monoclinic NiO₄Te (#14) by r2SCAN+U with independent particles and r2SCAN+U's gap, where absorption reaches 1 per μm (remark: 0.63 eV above the gap) -> photon energy at which the absorption coefficient reaches 1 μm⁻¹ 2.40 eV
Mg2ZnAs2 (P3m1), temperature: 900, carriers: electrons, doping: 19 by AMSET, without screening, in r2SCAN with spin-orbit coupling -> electron mobility at 900 K (AMSET) 38 cm2/V·s, AMSET thermopower at n = 10¹⁹ cm⁻³ and T = 900 K -407 μV/K, maximum n-type power factor at 900 K (AMSET) 29.6 μW/(cm K²)
hexagonal Nb₂Si₃Zr₃ (#193) by phonons alone in r2SCAN, at 300 K -> r2SCAN electron mean free path at 300 K, including any spin-orbit correction 4.0 nm, phonon-limited electrical resistivity at 300 K (r2SCAN, including any spin-orbit correction) 60.09 uOhm cm
triclinic O₁₃Sr₅Ti₅ (#2), double counting: fixed, bands: r2scan, kelvin: 600 by r2SCAN+DMFT at 600 K with a fixed double counting -> sensitivity of the electrical resistivity to a factor-of-ten decrease in the assumed scattering rate 62 %